Crystal & Symmetry & Functional & Reflectance (450 nm) [%] & Reflectance (550 nm) [%] & Reflectance (633 nm) [%] & Reflectance (650 nm) [%] \\
\hline
Y$_2$IrPt$_3$Si$_4$ & P-4m2 & r2SCAN & 44 & 42 & 47 & 48 \\